According to PBEsol on rescaled r²SCAN geometries, (111) cleavage with W replacing Al atoms at the fracture plane in Al (Fm-3m) (3.63 W per nm² or 1 per 4 primitive cells of the plane, neutral cell, cut between atomic planes 2.30 Å apart) (remark: the same calculation in r2SCAN missed its lab check) has a change in relaxed ideal work of fracture per W atom (energy at the new surface minus that in the bulk, negative if embrittling) of 0.67 eV and a relative change in relaxed work of separation with respect to the pure crystal of 19.8 %.